| Formula | Case | Method | Remark | Film energy relative to the polar orthorhombic phase (Pca2_1) film [meV per formula unit] |
|---|---|---|---|---|
| tetragonal (P42/nmc) ZrO2 | clamped to the polar phase's (101) plane at +3% biaxial strain, in its own lowest orientation | DFT-LDA | the same calculation in r2SCAN+rVV10 missed its lab check; the tetragonal cell is distorted, and is tetragonal only on average | -6.9 |
| vacancy-compensated La-doped Pca2₁ HfO2, La on 6.25% of cation sites and vacancies on 1.56% of O sites | clamped to the polar phase's (001) plane at -2% biaxial strain, in its own lowest orientation, one quasi-random Hf30La2O63 cell | DFT (r2SCAN) | not checked against measurements | -22.1 |